formula & system & functional & remark & ¹⁷O quadrupole coupling C_Q (eQV_zz/h) [MHz] \\
\hline
InGaZnO$_{4}$ in the amorphous phase & O atom (bonded to 2 In, 1 Ga and 1 Zn; 2.77 Å from the defect) at an O vacancy holding one H (charge +1; as H on metal; the missing O was bonded to 3 In; nearest metals In at 2.0 Å, In at 2.1 Å, In at 2.3 Å, Zn at 3.1 Å and In at 3.1 Å) & LAK on r2SCAN geometries & such values missed their lab check; a learned potential made the glass & -1.96 \\